PBEsol+SOC run on orthorhombic HfZr2VN4 (#47) (remark: doubtful) finished: density of states within about 0.2 eV of the Fermi level = 0.484 states/eV per atom, largest spin moment on one atom = 0.001 μB
PBEsol+SOC run on trigonal CaRuNiO6 (#149), in the unit cell of BaRuNiO6 finished: density of states within about 0.2 eV of the Fermi level = 0.443 states/eV per atom, largest spin moment on one atom = 1.078 μB, largest orbital moment on one atom, in size = 0.054 μB